Computed values

Compound  Case  Theory  Remark  Result
the reaction Al(Me-amd)(CH3)2* → Al(Me-amd)(CH3)* + CH3* on Ru(0001)  Me-amd: N,N'-dimethylacetamidinate  r²SCAN+rVV10//rev-vdW-DF2  the same calculation in rev-vdW-DF2 missed its lab check  E_TS relative to the gas-phase reactant -3.02 eV
gas-phase reaction Mg(EtCp)2 → Mg(EtCp) + EtCp  -  PBE0-D3(BJ)  -  minimum Mg-C distance to the leaving ligand in the reactant 2.315 Å; longest Mg-C bond length to the leaving ligand in the reactant 2.344 Å; summed Wiberg-Mayer bond order to the departing ligand 0.31; Q_Bader(L), L = leaving ligand, reactant geometry -0.85 e; D_e (frozen fragment geometries) 352 kJ/mol